DFT results

| compound | symmetry | system | method | V/N [Å³/atom] |
|---|---|---|---|---|
| ordered TiMnAl₀.₅Ga₁.₅ | I4mm | - | MACE-MPA-0 (machine-learned potential) | 14.8 |
| Zr8Pt2AgAu | I4/mmm | -2.4% biaxial strain in the (100) plane | HSE06 | 20.1 |